We ran B2GP-PLYP-D3(BJ)//ωB97X-D3(BJ) on the gas-phase dissociative ionization e⁻ + InMe(NH2)2 → In(NH2)2 + CH3⁺ + 2 e⁻ (remark: not checked against measurements) and found that its thermodynamic energy threshold E_thr at 0 K is 12.45 eV.

When atomic hydrogen adsorbed on a freestanding buckled honeycomb monolayer of antimony is calculated with r2SCAN+rVV10 (remark: not checked against measurements), the binding energy of the free neutral atom to the sheet (positive if bound) is 1.25 eV.